Simulation summary

Q: What does r2SCAN meta-GGA give for tetragonal TiBaO3 [P4mm] (tetragonal perovskite, sheared along [100] on the (011) plane, otherwise stress-free) (remark: in r2SCAN the structure is unstable, or nearly so, even before it's strained)?
A: The bond distance r_Ti–O (bond with the largest elongation, shear strain 0%) is 1.993 angstrom, the bond distance r_Ti–O (bond with the largest elongation, shear strain 1.4%) is 2.155 angstrom, the bond distance r_Ti–O (bond with the largest elongation, shear strain 1.92%) is 2.168 angstrom, the bond distance r_Ti–O (bond with the largest elongation, shear strain 2.4%) is 2.171 angstrom, the bond distance r_Ti–O (bond with the largest elongation, shear strain 3.5%) is 2.176 angstrom and the bond distance r_Ti–O (bond with the largest elongation, shear strain 7%) is 2.199 angstrom.